Calculated properties

1. BaAu (Pnma, No. 62): the RPA on the bulk modulus (on r2SCAN's orbitals) bulk modulus K calculated within the RPA 34.1 GPa
2. CdGa$_{4}$P$_{4}$S (R3m, No. 160): the RPA on the bulk modulus (on r2SCAN's orbitals) bulk modulus K calculated within the RPA 85.8 GPa
3. Pt$_{2}$Sc$_{2}$O$_{7}$ (Fd$\bar{3}$m, No. 227): the RPA on the bulk modulus (on r2SCAN's orbitals) bulk modulus K calculated within the RPA 229 GPa
4. CaWO4 (I41/a): the RPA on the bulk modulus (on r2SCAN's orbitals) bulk modulus K calculated within the RPA 79.8 GPa [measured: bulk modulus = 80.54 GPa (tetragonal, 293 K, Hill average of measured adiabatic single-crystal elastic constants)]